Calculated properties

L12 TmAl3 / DFT (r2SCAN) / volume 18 Å3/atom
TbZrSb (space group I4/mmm, no. 139) / r2SCAN+rVV10 / spectral reflectance R(λ) at 450 nm 43 % / spectral reflectance R(λ) at 550 nm 42 % / spectral reflectance R(λ) at 633 nm 45 % / spectral reflectance R(λ) at 650 nm 45 %